TiNi15Cu14H16 in P4 / DFT-r2SCAN / bulk modulus B 186 GPa
TiSn5O12 (titanium tin oxide) in P2/c, H in an interstitial position (H_i) / the study of a defect in HSE06 (with r2SCAN+rVV10's lattice and size correction) / HSE06 ΔE_form(H_i, q = +1) at the top of the valence band with the chemical potential taken from H2 gas -2.57 eV
GdYBi22Cu8O48 in C2 / r2SCAN+U / bulk modulus B 61 GPa
In3AlAs4 (indium aluminum arsenide) in P-43m / r2SCAN+rVV10 / ρ_calc 5.23 g cm⁻³ / energy above the lowest-energy combination of other phases 8 meV atom⁻¹ / atomisation energy per atom 3.41 eV per atom